{"compound": "RbSb4F13", "space_group": "P1", "method": "DFT-HSE06", "theoretical energy band gap [eV]": 5.7}
{"compound": "Re2RuB2", "space_group": "P6_3/mmc", "system": "spin-restricted", "method": "DFT-r2SCAN", "E_f [eV per atom]": -0.3}
{"compound": "VMnSb4", "space_group": "I422", "method": "DFT-r2SCAN", "max. atomic moment [Bohr magnetons]": 3.71, "saturation magnetization [T]": 0.18, "abs(P(E_F)) [%]": 29}
{"compound": "MgNiTc2O6", "space_group": "R3", "method": "DFT-HSE06", "bandgap calculated with the HSE06 hybrid functional [eV]": 3.32}